Computed values

When Cr1 In1 O4 [Cmcm, no. 63] is calculated with r²SCAN+U, the electron density of states mass is 11 m_e, the effective density of conduction states at 300 K is 8.8e+20 per cm³, the distance to the next conduction band of its spin is 0.81 eV, the hole mass is 6.1 m_e, the hole density of states mass is 11 m_e and the effective density of valence states at 300 K is 9.4e+20 per cm³.

We ran r2SCAN on Cd2 O7 P1 V1 [Cm, no. 8] and found that its electron density of states mass is 9.1 m_e, its effective density of conduction states at 300 K is 6.9e+20 per cm³, its distance to the next conduction band is 0.17 eV, its hole mass is 2.3 m_e, its hole density of states mass is 3.2 m_e and its effective density of valence states at 300 K is 1.4e+20 per cm³.

We ran r²SCAN+rVV10 on Ba1 Cl6 Pb2 [P-31m, no. 162] and found that its electron density of states mass is 0.77 m_e, its effective density of conduction states at 300 K is 1.7e+19 per cm³, its distance to the next conduction band is 0.80 eV, its hole mass is 1.9 m_e, its hole density of states mass is 1.8 m_e and its effective density of valence states at 300 K is 6.1e+19 per cm³.

We ran r²SCAN+rVV10 on C6H12N2S4 [C2/m, no. 12] and found that its electron density of states mass is 1.0 m_e, its effective density of conduction states at 300 K is 2.5e+19 per cm³, its distance to the next conduction band is 1.53 eV, its hole mass is 1.9 m_e, its hole density of states mass is 1.9 m_e and its effective density of valence states at 300 K is 6.8e+19 per cm³.

When RbKNaAs [P-3m1] is calculated with r²SCAN+rVV10, the electron density of states mass is 0.15 m_e, the effective density of conduction states at 300 K is 1.5e+18 per cm³, the distance to the next conduction band is 2.05 eV, the hole mass is 2.8 m_e, the hole density of states mass is 4.4 m_e and the effective density of valence states at 300 K is 2.4e+20 per cm³.

We ran r²SCAN+rVV10 on KLiPuSe3 [Cmcm] and found that its electron density of states mass is 10 m_e, its effective density of conduction states at 300 K is 8e+20 per cm³, its distance to the next conduction band of its spin is 0.00 eV, its hole mass is 1.6 m_e, its hole density of states mass is 3.5 m_e and its effective density of valence states at 300 K is 1.6e+20 per cm³.

We ran r2SCAN on F6 Pt1 Sr1 [R-3m, no. 166] and found that its electron density of states mass is 16 m_e, its effective density of conduction states at 300 K is 1.6e+21 per cm³, its distance to the next conduction band is 0.00 eV, its hole mass is 8.7 m_e, its hole density of states mass is 17 m_e and its effective density of valence states at 300 K is 1.8e+21 per cm³.

We ran r²SCAN+rVV10 on Cs1 Ge1 I6 Pr1 [P312, no. 149] and found that its electron density of states mass is 3.0 m_e, its effective density of conduction states at 300 K is 1.3e+20 per cm³, its distance to the next conduction band is 0.21 eV, its hole mass is 3.9 m_e, its hole density of states mass is 4.5 m_e and its effective density of valence states at 300 K is 2.4e+20 per cm³.

When Au1 O8 P2 Tc1 [P-1, no. 2] is calculated with r2SCAN, the electron density of states mass is 4.3 m_e, the effective density of conduction states at 300 K is 2.2e+20 per cm³, the distance to the next conduction band of its spin is 2.30 eV, the distance to the conduction bottom of the other spin is 0.94 eV, the hole mass is 1.4 m_e and the hole density of states mass is 1.2 m_e.

We ran r²SCAN+rVV10 on Ce1 F2 O6 P2 [P-3m1, no. 164] and found that its electron density of states mass is 48 m_e, its effective density of conduction states at 300 K is 8.3e+21 per cm³, its distance to the next conduction band is 0.07 eV, its hole mass is 2.5 m_e, its hole density of states mass is 2.7 m_e and its effective density of valence states at 300 K is 1.1e+20 per cm³.

We ran r2SCAN on Bi2 Hf2 Ir1 Rh1 [Pm, no. 6] and found that its electron density of states mass is 0.051 m_e, its effective density of conduction states at 300 K is 2.9e+17 per cm³, its distance to the next conduction band is 0.89 eV, its hole mass is 0.46 m_e, its hole density of states mass is 1.4 m_e and its effective density of valence states at 300 K is 4.2e+19 per cm³.

When P2 S6 Sr2 [P2_1/c, no. 14] is calculated with r2SCAN, the electron density of states mass is 2.5 m_e, the effective density of conduction states at 300 K is 9.7e+19 per cm³, the distance to the next conduction band is 0.05 eV, the hole mass is 2.3 m_e, the hole density of states mass is 3.6 m_e and the effective density of valence states at 300 K is 1.7e+20 per cm³.